DFT results

## amorphous HfO2 with 6.7 OH per nm², reaction [C5H7O2]* + HfCpCl3 → Cl* + [C5H7O2]Hf(C5H5)Cl2* (HfCpCl3 = trichloro(cyclopentadienyl)hafnium) at a full inhibitor layer of acetylacetone (enol) (bound by Hacac + OH* → C5H7O2* + H2O; 3.3 per nm²), less one molecule per cell,, 1.19 nm² cell
optB88-vdW//r2SCAN+rVV10 results
remark: not checked against measurements; in the adsorbed product the ligand only bridges to the surface; one patch of a glass that a learned potential made
ΔE_rxn (separated reactants → adsorbed products): -0.58 eV

## bare (0001) face of ruthenium, reaction [C4H9S]* + SiH2(NEt2)2 → NEt2* + [C4H9S]SiH2(NEt2) (SiH2(NEt2)2 = bis(diethylamino)silane) at a full inhibitor layer of butanethiol (bound by BuSH → C4H9S* + ½ H2; 5.7 per nm²), 1.57 nm² cell, gas at 10 Pa
transition-state theory on rev-vdW-DF2//r2SCAN+rVV10 results
remark: not checked against measurements; from a constrained structure, not a true saddle; with estimated vibrations
log10(k/s⁻¹) from the adsorbed state at 250 °C: -60.2

## bare (110) face of tungsten, reaction MoO2Br2 → MoO2Br* + Br* at a full inhibitor layer of aniline (bound by aniline → C6H6N* + ½ H2; 2.7 per nm²), less one molecule per cell,, 1.48 nm² cell, gas at 10 Pa
transition-state theory on r2SCAN+rVV10 results
remark: not checked against measurements; the product can fall back, so it assumes a further step that takes 1 s; with estimated vibrations
common logarithm of the net per-site reaction rate in s⁻¹ at 250 °C, competition from other reactions ignored: -1.2
common logarithm of the net per-site reaction rate in s⁻¹ at 400 °C, competition from other reactions ignored: -0.7
common logarithm of the net per-site reaction rate in s⁻¹ at 550 °C, competition from other reactions ignored: -0.4

## amorphous Al2O3 film surface with an areal OH density of 7.2/nm², reaction O-H* + Hf(OiPr)4 → O-Hf(OiPr)3* + iPrOH (Hf(OiPr)4 = tetraisopropoxohafnium), 2.22 nm² cell, gas at 10 Pa
transition-state theory on r2SCAN+rVV10 results
remark: this method missed its lab check on sticking probabilities; a lower path may exist; includes a surface proton's move; one patch of a glass that a learned potential made; the slab has a lower form
Arrhenius activation energy for reaction from the adsorbed state (250 °C): 0.33 eV
log10 of the attempt frequency for reaction from the adsorbed state in s⁻¹ at 250 °C: 12.5
log10(k/s⁻¹) from the adsorbed state at 250 °C: 9.4

## (0001)-oriented β-Si3N4 surface functionalized with chlorine at 6.0 atoms/nm² and NH at 6.0 groups/nm², reaction N-H* + HfCp(NMe2)3 → N-Hf(C5H5)(NMe2)2* + HNMe2 (HfCp(NMe2)3 = (cyclopentadienyl)tris(dimethylamido)hafnium), 1.50 nm² cell, gas at 10 Pa
transition-state theory on r2SCAN+rVV10 results
remark: this method missed its lab check on sticking probabilities; a higher saddle may lie on the way; an unconfirmed saddle; an upper limit; the final products' energy is unknown; the product isn't quite the equation's; with estimated vibrations
common logarithm of the net per-site reaction rate in s⁻¹ at 150 °C, competition from other reactions ignored: -40.1
common logarithm of the net per-site reaction rate in s⁻¹ at 250 °C, competition from other reactions ignored: -33.7
common logarithm of the net per-site reaction rate in s⁻¹ at 350 °C, competition from other reactions ignored: -29.3
common logarithm of the net per-site reaction rate in s⁻¹ at 450 °C, competition from other reactions ignored: -26.1

## amorphous WO3 with 4.1 OH per nm² (a model of tungsten's native oxide), carrying the product of O-H* + Ru(tmm)(CO)3 → O-Ru(CO)3(tmm·H)*, reaction Ru(CO)3(tmm·H)* + H2 → RuH(CO)3(tmm·H)* + H* (with that H on an atom that held the fragment), 1.46 nm² cell
ωB97M-V//r2SCAN+rVV10 results
remark: not checked against measurements; a product has no bond to the surface, and might desorb; one patch of a glass that a learned potential made; other bonds change too
ΔE, separated reactants → adsorbed products, annealed surface: -0.19 eV

## clean Cu(111) vs. GaN(0001) with 75% of the top-layer Ga atoms capped by OH and the other 25% by H2O, initial uptake of HfCl4 with no inhibitor, precursor at 10 Pa
transition-state theory on r2SCAN+rVV10 (no better than guessing on published processes) results
remark: this method missed its lab check on sticking probabilities; first steps on ideal surfaces, not a film's selectivity; the limits are for a further step that takes 1 s or no time; the slab has a lower form; this approach missed its lab check on selectivity; uptake on GaN may be too high
lower bound on log10(r_uptake on Cu(111) / r_uptake on GaN) at 150 °C: -3.0
lower bound on log10(r_uptake on Cu(111) / r_uptake on GaN) at 250 °C: -5.5
lower bound on log10(r_uptake on Cu(111) / r_uptake on GaN) at 350 °C: -7.2
upper limit of log10(R_Cu(111)/R_GaN) for uptake at 150 °C: 0.0
upper limit of log10(R_Cu(111)/R_GaN) for uptake at 250 °C: 0.0
upper limit of log10(R_Cu(111)/R_GaN) for uptake at 350 °C: 0.0

## bare (110) face of molybdenum, reaction [C4H9S]* + MoF6 → F* + [C4H9S]MoF5* at a full inhibitor layer of butanethiol (bound by BuSH → C4H9S* + ½ H2; 5.9 per nm²), 1.54 nm² cell, gas at 10 Pa
transition-state theory on optB88-vdW//r2SCAN+rVV10 results
remark: not checked against measurements; each molecule is taken to wait as the bound ion; from a constrained structure, not a true saddle; the adsorbed precursor is ionized, so this holds only at about one per cell; the top may be a constrained point on the way into the layer; with estimated vibrations
log10(k/s⁻¹) from the adsorbed state at 400 °C: -2.2